1. triclinic CdBiSb (P1), neutral bismuth antisite on the cadmium site (Bi(Cd)) (site 2 of 2), vs. pure elements, 36 atoms/cell: r²SCAN E_form 0.22 eV
2. rhombohedral MgSc₂Pd₄Sn (R3̄m), neutral palladium monovacancy (V(Pd)) (next to 3 Mg, 6 Pd, 4 Sc and 1 Sn), vs. pure elements, 32 atoms/cell: GAM (remark: doubtful: it includes the strain energy of another functional's geometry) E_form 2.64 eV
3. tetragonal TiNb₂ (I4/mmm), neutral niobium antisite on the titanium site (Nb(Ti)), 27-atom cell, Nb-rich growth conditions: MS0 (remark: doubtful: it includes the strain energy of another functional's geometry) E_form -0.05 eV
4. tetragonal HfPt₅Al (P4/mmm), neutral platinum antisite on the hafnium site (Pt(Hf)), vs. pure elements, 28 atoms/cell: GGA-PBEsol E_form 5.28 eV